1. amorphous Ga-Zn-O with Ga:Zn = 1:1, Ga atom (with a share of the trapped electrons; neighbours O at 1.88, 1.91 and 2.00 Å; nearest metal Zn at 2.38 Å; 1.34 Å from the defect) at an O vacancy holding one H (charge -1; as H on metal; the missing O was bonded to 2 Ga and 2 Zn; nearest metals Ga at 1.3 Å, Zn at 1.8 Å, Zn at 2.1 Å, Zn at 3.2 Å and Zn at 3.4 Å): LAK ΔSCF on r2SCAN geometries (remark: not checked against measurements; a learned potential made the glass; metals trap two of the electrons, and in HSE06 such forms are almost never as stable as charge +1; without the cell's charged background, about 0.2 eV higher per unit of positive charge) Ga 2p core-level shift (CLS) from the mean Ga binding energy in the pristine film -1.00 eV
2. amorphous Ga-Zn-O with Ga:Zn = 1:5, Ga atom (with a share of the trapped electrons; neighbours O at 1.81, 1.87 and 1.90 Å; nearest metal Zn at 2.40 Å; 4.15 Å from the defect) at interstitial H (charge -1; as a hydroxyl; nearest metals Zn at 2.2 Å, Ga at 2.3 Å, Zn at 2.5 Å, Zn at 2.6 Å and Zn at 2.7 Å): LAK ΔSCF on r2SCAN geometries (remark: not checked against measurements; a learned potential made the glass; metals trap two of the electrons, and in HSE06 such forms are almost never as stable as charge +1; includes a lasting rearrangement of the glass; without the cell's charged background, about 0.2 eV higher per unit of positive charge) Ga 2p core-level shift (CLS) from the mean Ga binding energy in the pristine film -1.06 eV
3. amorphous InGaZnO_x (In/Ga/Zn molar ratio 1/3/2), Ga atom (with a share of the trapped electrons; neighbours O at 1.86, 1.89 and 1.90 Å; nearest metal Ga at 2.51 Å; 1.6 Å from the defect) at an O vacancy (charge 0; the missing O was bonded to 1 In and 2 Ga; nearest metals Ga at 1.5 Å, Ga at 1.6 Å, In at 2.7 Å, Zn at 3.3 Å and In at 3.5 Å): HSE06 ΔSCF on r2SCAN geometries (remark: not checked against measurements; a learned potential made the glass) Ga 2p core-level shift (CLS) from the mean Ga binding energy in the pristine film -0.15 eV
4. low-density a-InGaZnO4 model with ρ = 5.53 g·cm⁻³, Ga atom (neighbours O at 1.83, 1.85, 1.89 and 1.90 Å; nearest metal Ga at 2.66 Å; 2.74 Å from the defect) at an O vacancy (charge +2; the missing O was bonded to 1 In, 2 Ga and 1 Zn; nearest metals In at 2.4 Å, Ga at 2.5 Å, Zn at 2.5 Å, Ga at 2.7 Å and Ga at 3.3 Å): r2SCAN ΔSCF (remark: not checked against measurements; a learned potential made the glass; without the cell's charged background, about 0.2 eV higher per unit of positive charge) Ga 2p core-level shift (CLS) from the mean Ga binding energy in the pristine film 0.41 eV
5. SiO2/GaN system (polar GaN orientations), Ga atom (bonded to 3 N at 1.85 to 1.87 Å; 2.3 Å from the defect's centre; 1.2 Å into the GaN from the interface at the Ga face (0001) of GaN) at a Ga dangling bond (backed by three N) with added H (charge +2; 1.1 Å into the amorphous SiO2 from the interface at the Ga face (0001) of GaN) in a stack: r2SCAN ΔSCF on HSE06 geometries (remark: atoms' shifts narrowly missed their lab check; one small model of the interface; the passivant doesn't stay bonded at the defect; a bond of the stack has broken; the defect has rebonded away from its first site) Ga 2p binding energy shift referenced to the average in the interior of defect-free GaN 1.57 eV
6. amorphous Ga2O3, Ga atom (with a share of the trapped electrons; neighbours O at 1.88, 1.90 and 1.91 Å; nearest metal Ga at 2.49 Å; 3.48 Å from the defect) at interstitial H (charge -1; as a hydroxyl; nearest metals Ga at 2.6 Å, Ga at 2.6 Å, Ga at 2.8 Å, Ga at 2.8 Å and Ga at 2.9 Å): HSE06 ΔSCF on r2SCAN geometries (remark: not checked against measurements; a learned potential made the glass; metals trap two of the electrons, and in HSE06 such forms are almost never as stable as charge +1; without the cell's charged background, about 0.2 eV higher per unit of positive charge) Ga 2p core-level shift (CLS) from the mean Ga binding energy in the pristine film -0.94 eV
7. amorphous InGaZnO_x (In/Ga/Zn molar ratio 2/1/1), Ga atom (neighbours O at 1.88, 1.89, 1.99 and 2.23 Å; H at 1.64 Å; nearest metal Zn at 2.93 Å; 1.64 Å from the defect) at an O vacancy holding one H (charge -1; as H on metal; the missing O was bonded to 1 In, 1 Ga and 1 Zn; nearest metals In at 2.2 Å, In at 2.6 Å, Ga at 3.3 Å, Zn at 3.6 Å and Ga at 3.8 Å): r2SCAN ΔSCF (remark: not checked against measurements; a learned potential made the glass; it may ionize in a larger cell; metals trap two of the electrons, and in HSE06 such forms are almost never as stable as charge +1; includes a lasting rearrangement of the glass; without the cell's charged background, about 0.2 eV higher per unit of positive charge) Ga 2p core-level shift (CLS) from the mean Ga binding energy in the pristine film -0.45 eV
8. amorphous InGaZnO_x (In/Ga/Zn molar ratio 1/3/6), Ga atom (neighbours O at 1.82, 1.83, 1.89 and 1.89 Å; nearest metal Zn at 2.89 Å), pristine, quenched model 1: LAK ΔSCF on r2SCAN geometries (remark: not checked against measurements; a learned potential made the glass) Ga 2p core-level shift (CLS) from the mean Ga binding energy in the pristine film -0.01 eV
9. Al2O3/Al0.25Ga0.75N(0001), Ga atom (bonded to 2 N at 2.00 to 2.01 Å and 1 Al at 2.77 Å; 2.3 Å from the defect's centre; 0.5 Å into the Al0.25Ga0.75N from the interface at the Ga face (0001) of Al0.25Ga0.75N) at an N vacancy (charge +1; 1.5 Å into the Al0.25Ga0.75N from the interface at the Ga face (0001) of Al0.25Ga0.75N) in a stack: PBEsol ΔSCF on HSE06 geometries (remark: atoms' shifts narrowly missed their lab check; one small model of the interface; the glass has partly ordered; includes a wider rearrangement of the stack; atoms move off their sites) Ga 2p binding energy shift with respect to the same atom without the defect -0.24 eV, contribution of initial-state effects to the gallium 2p XPS shift compared with the same atom without the defect 0.13 eV, core-hole screening contribution to the Ga 2p shift with respect to the same atom in the absence of the defect -0.37 eV
10. amorphous In-Ga-Zn oxide (In:Ga:Zn = 1:1:4), Ga atom (neighbours O at 1.83, 1.84 and 1.84 Å; H at 1.65 Å; nearest metal Zn at 2.88 Å; 1.65 Å from the defect) at an O vacancy holding one H (charge -1; as H on metal; the missing O was bonded to 1 Ga and 2 Zn; nearest metals Ga at 1.9 Å, Zn at 2.0 Å, Zn at 2.5 Å, Zn at 3.5 Å and Zn at 3.6 Å): HSE06 ΔSCF on r2SCAN geometries (remark: not checked against measurements; a learned potential made the glass; metals trap two of the electrons, and in HSE06 such forms are almost never as stable as charge +1; includes a lasting rearrangement of the glass; without the cell's charged background, about 0.2 eV higher per unit of positive charge) Ga 2p core-level shift (CLS) from the mean Ga binding energy in the pristine film 0.16 eV
11. amorphous InGaZnO_x (In/Ga/Zn molar ratio 4/2/3), Ga atom (neighbours O at 1.81, 1.84, 1.86 and 1.86 Å; nearest metal In at 3.04 Å), pristine, quenched model 2: HSE06 ΔSCF on r2SCAN geometries (remark: not checked against measurements; a learned potential made the glass) Ga 2p core-level shift (CLS) from the mean Ga binding energy in the pristine film 0.05 eV
12. amorphous InGaZnO_x (In/Ga/Zn molar ratio 1/2/1), Ga atom (neighbours O at 1.85, 1.86, 1.88 and 2.28 Å; H at 1.66 Å; nearest metal Ga at 2.87 Å; 1.66 Å from the defect) at an O vacancy holding two H (charge 0; as two H on metals; the missing O was bonded to 1 In, 2 Ga and 1 Zn; nearest metals Zn at 1.9 Å, Ga at 2.0 Å, In at 2.2 Å, Ga at 3.0 Å and Ga at 3.2 Å): r2SCAN ΔSCF (remark: not checked against measurements; a learned potential made the glass; includes a lasting rearrangement of the glass) Ga 2p core-level shift (CLS) from the mean Ga binding energy in the pristine film -0.23 eV
13. cubic GaAs, B_Ga, charge 0, atom: Ga with 4 As at 2.45 to 2.49 Å, 3.9 Å from the defect: r2SCAN ΔSCF (remark: such values missed their lab check, which had only other elements; one k-point can split like atoms by about 0.3 eV) Ga 2p core-level shift relative to the perfect crystal 0.01 eV, initial-state contribution to the Ga 2p core-level shift relative to the perfect crystal 0.02 eV, final-state term of the Ga 2p CLS (referenced to the defect-free bulk) -0.01 eV
14. amorphous In-Ga-O with In:Ga = 1:1, Ga atom (neighbours O at 1.84, 1.84 and 1.87 Å; H at 1.55 Å; nearest metal Ga at 3.11 Å; 1.55 Å from the defect) at interstitial H (charge -1; as H on metal; nearest metals Ga at 1.5 Å, In at 1.9 Å, In at 3.1 Å, Ga at 3.2 Å and Ga at 3.2 Å): HSE06 ΔSCF on r2SCAN geometries (remark: not checked against measurements; a learned potential made the glass; usually not the lowest form at this charge; without the cell's charged background, about 0.2 eV higher per unit of positive charge) Ga 2p core-level shift (CLS) from the mean Ga binding energy in the pristine film -0.27 eV
15. amorphous HfO2 film on amorphous InGaZn4O7, Ga atom (bonded to 3 O at 1.80 to 1.87 Å and 1 F at 1.91 Å; bonded to the added F; 0.4 Å into the amorphous InGaZn4O7 from the interface) at an O vacancy with added F (charge +1; 0.3 Å into the amorphous InGaZn4O7 from the interface) in a stack: PBEsol ΔSCF on HSE06 geometries (remark: atoms' shifts narrowly missed their lab check; one small model of the interface) gallium 2p binding energy minus its average over the interior of the amorphous InGaZn4O7 lacking the defect 0.40 eV, initial-state Ga 2p CLS vs. the mean line of the defect-free a-InGaZn4O7 interior 0.35 eV, final-state contribution to the Ga 2p core-level shift relative to the mean line inside defect-free amorphous InGaZn4O7 0.05 eV
16. amorphous InGaZnO_x (In/Ga/Zn molar ratio 5/1/3), Ga atom (neighbours O at 1.80, 1.84 and 1.91 Å; H at 1.65 Å; nearest metal Zn at 3.15 Å; 1.65 Å from the defect) at an O vacancy holding one H (charge -1; as H on metal; the missing O was bonded to 2 In, 1 Ga and 1 Zn; nearest metals Ga at 2.0 Å, In at 2.2 Å, In at 2.2 Å, Zn at 2.3 Å and In at 3.4 Å): r2SCAN ΔSCF (remark: not checked against measurements; a learned potential made the glass; it may ionize in a larger cell; metals trap two of the electrons, and in HSE06 such forms are almost never as stable as charge +1; without the cell's charged background, about 0.2 eV higher per unit of positive charge) Ga 2p core-level shift (CLS) from the mean Ga binding energy in the pristine film -0.20 eV
17. α-Al2O3 (R-3c), C on Al's site next to Ga on Al's site, charge +1, atom: Ga with 6 O at 1.81 to 2.35 Å, part of the defect: r2SCAN ΔSCF (remark: such values missed their lab check, which had only other elements) Ga 2p core-level binding energy shift relative to substitutional Ga on the Al site in charge state 0 0.38 eV, Ga 2p initial-state CLS vs. Ga_Al (q = 0) 0.40 eV, final-state relaxation contribution to the Ga 2p BE shift (reference: Ga on the Al sublattice at charge 0) -0.02 eV
18. amorphous InGaZnO_x (In/Ga/Zn molar ratio 3/1/1), Ga atom (neighbours O at 1.86, 1.87, 1.94 and 1.96 Å; H at 1.67 Å; nearest metal Ga at 3.07 Å; 1.67 Å from the defect) at interstitial H (charge -1; as H on metal; nearest metals Ga at 1.7 Å, In at 1.8 Å, Zn at 2.7 Å, In at 3.2 Å and In at 3.3 Å): r2SCAN ΔSCF (remark: not checked against measurements; a learned potential made the glass; usually not the lowest form at this charge; without the cell's charged background, about 0.2 eV higher per unit of positive charge) Ga 2p core-level shift (CLS) from the mean Ga binding energy in the pristine film -0.35 eV
19. amorphous InGaZnO_x (In/Ga/Zn molar ratio 3/2/1), Ga atom (neighbours O at 1.81, 1.88, 1.88 and 1.88 Å; nearest metal Ga at 2.92 Å), pristine, quenched model 2: LAK ΔSCF on r2SCAN geometries (remark: not checked against measurements; a learned potential made the glass) Ga 2p core-level shift (CLS) from the mean Ga binding energy in the pristine film -0.05 eV
20. amorphous Al2O3 film on amorphous In3GaZn2O8, Ga atom (bonded to 6 O at 1.87 to 2.28 Å; 3.1 Å from the defect's centre; at the interface) at an O vacancy (charge 0; 2.8 Å into the amorphous In3GaZn2O8 from the interface) in a stack: r2SCAN ΔSCF on HSE06 geometries (remark: atoms' shifts narrowly missed their lab check; one small model of the interface; includes a wider rearrangement of the stack; not converged with the cell's size) gallium 2p binding energy minus its average over the interior of the amorphous In3GaZn2O8 lacking the defect 0.68 eV
21. amorphous SiO2 on an amorphous InGaZnO4 substrate (structural model 2), Ga atom (bonded to 3 O at 1.80 to 1.83 Å and 1 F at 1.86 Å; bonded to the added F; 3.6 Å into the amorphous InGaZnO4 from the interface) at an O vacancy with added 2 F (charge 0; 2.9 Å into the amorphous InGaZnO4 from the interface) in a stack: PBEsol ΔSCF on HSE06 geometries (remark: atoms' shifts narrowly missed their lab check; one small model of the interface; includes a wider rearrangement of the stack) gallium 2p binding energy minus its average over the interior of the amorphous InGaZnO4 lacking the defect 0.25 eV, initial-state Ga 2p CLS vs. the mean line of the defect-free a-InGaZnO4 interior 0.11 eV, final-state contribution to the Ga 2p core-level shift relative to the mean line inside defect-free amorphous InGaZnO4 0.14 eV
22. amorphous InGaZnO_x (In/Ga/Zn molar ratio 2/1/2), Ga atom (neighbours O at 1.81, 1.83 and 1.86 Å; H at 1.66 Å; nearest metal Zn at 3.02 Å; 1.63 Å from the defect) at an O vacancy holding one H (charge +1; as H on metal; the missing O was bonded to 1 In, 1 Ga and 1 Zn; nearest metals Ga at 1.6 Å, Zn at 2.0 Å, In at 2.4 Å, Zn at 3.5 Å and Zn at 3.7 Å): r2SCAN ΔSCF (remark: not checked against measurements; a learned potential made the glass; without the cell's charged background, about 0.2 eV higher per unit of positive charge) Ga 2p core-level shift (CLS) from the mean Ga binding energy in the pristine film 0.42 eV
23. Al2O3/GaN(0001), Ga atom (bonded to 4 N at 1.93 to 1.96 Å; 1.7 Å into the GaN from the interface at the N face (000-1) of GaN) in a stack: HSE06 ΔSCF (remark: atoms' shifts narrowly missed their lab check; one small model of the interface; the glass has partly ordered) core-level shift (CLS) of Ga 2p from its mean binding energy at interior sites of the GaN 0.12 eV
24. wurtzite GaN, V_N-P_N complex, charge +3, atom: Ga with 2 N at 1.85 Å and 1 P at 2.17 Å, 2.2 Å from the defect: HSE06 ΔSCF on r2SCAN geometries (remark: such values missed their lab check, which had only other elements) Ga 2p core-level shift relative to the perfect crystal 1.85 eV
25. amorphous InGaZnO_x (In/Ga/Zn molar ratio 5/1/6), metal with a share of the trapped electrons at an O vacancy (charge 0): r2SCAN ΔSCF (remark: not checked against measurements; a learned potential made the glass; some sites may ionize in a larger cell; some sites include a lasting rearrangement of the glass) mean Ga 2p core-level binding-energy shift over 6 Ga sites (relative to the Ga mean in the defect-free film) -0.51 eV, minimum Ga 2p core-level binding-energy shift over 6 Ga sites (relative to the Ga mean in the defect-free film) -0.90 eV, Ga 2p BE shift vs. the defect-free film's Ga mean (highest of 6 sites occupied by Ga) -0.31 eV, 1σ spread of the Ga 2p core-level binding-energy shift over 6 sites where that atom is Ga 0.21 eV, mean In 3d core-level binding-energy shift over 15 In sites (relative to the In mean in the defect-free film) -0.29 eV, minimum In 3d core-level binding-energy shift over 15 In sites (relative to the In mean in the defect-free film) -0.73 eV
26. amorphous In-Ga-O with In:Ga = 1:5, Ga atom (neighbours O at 1.86, 1.87, 1.89, 2.07 and 2.21 Å; nearest metal Ga at 2.72 Å; 3.47 Å from the defect) at interstitial H (charge +1; as a hydroxyl; nearest metals Ga at 2.3 Å, Ga at 2.6 Å, Ga at 2.6 Å, Ga at 2.7 Å and Ga at 2.9 Å): HSE06 ΔSCF on r2SCAN geometries (remark: not checked against measurements; a learned potential made the glass; without the cell's charged background, about 0.2 eV higher per unit of positive charge) Ga 2p core-level shift (CLS) from the mean Ga binding energy in the pristine film 0.70 eV
27. amorphous Ga-Zn-O with Ga:Zn = 2:1, Ga atom (neighbours O at 1.79, 1.84 and 1.90 Å; H at 1.64 Å; nearest metal Ga at 3.00 Å; 1.64 Å from the defect) at an O vacancy holding one H (charge +1; as H on metal; the missing O was bonded to 3 Ga; nearest metals Ga at 1.8 Å, Ga at 2.0 Å, Ga at 2.3 Å, Ga at 3.3 Å and Zn at 3.4 Å): LAK ΔSCF on r2SCAN geometries (remark: not checked against measurements; a learned potential made the glass; without the cell's charged background, about 0.2 eV higher per unit of positive charge) Ga 2p core-level shift (CLS) from the mean Ga binding energy in the pristine film 0.48 eV
28. amorphous InGaZnO_x (In/Ga/Zn molar ratio 10/1/1), Ga atom (neighbours O at 1.79, 1.85, 1.85 and 1.87 Å; nearest metal In at 3.07 Å), pristine, quenched model 2: LAK ΔSCF on r2SCAN geometries (remark: not checked against measurements; a learned potential made the glass) Ga 2p core-level shift (CLS) from the mean Ga binding energy in the pristine film -0.11 eV
29. amorphous Ga-Zn oxide (Ga:Zn = 1:2), Ga atom (with a share of the trapped electrons; neighbours O at 1.82, 2.00 and 2.01 Å; H at 2.18 Å; nearest metal Ga at 2.46 Å; 1.61 Å from the defect) at an O vacancy holding one H (charge -1; as H on metal; the missing O was bonded to 2 Ga and 1 Zn; nearest metals Ga at 1.6 Å, Ga at 1.7 Å, Zn at 2.1 Å, Zn at 2.6 Å and Zn at 3.5 Å): HSE06 ΔSCF on r2SCAN geometries (remark: not checked against measurements; a learned potential made the glass; metals trap two of the electrons, and in HSE06 such forms are almost never as stable as charge +1; without the cell's charged background, about 0.2 eV higher per unit of positive charge) Ga 2p core-level shift (CLS) from the mean Ga binding energy in the pristine film -0.22 eV